First-principles data

Within DFT (LDA), a sheet of In3GaSe3S (space group Pm) (1 layer) is found to have a conduction-band effective mass of 0.17 m0.
Ga substituting for Sn (next to 4 Si) in SnGeSi (space group P3m1) (1 in 8) was studied in TPSS, where its density of states within about 0.4 eV of the Fermi energy equals 0.123 states/eV per atom.